{"compound": "Au3Pd2", "space_group": "#71", "method": "r²SCAN", "remark": "without LO-TO splitting", "top zone-centre optical mode [cm⁻¹]": 170}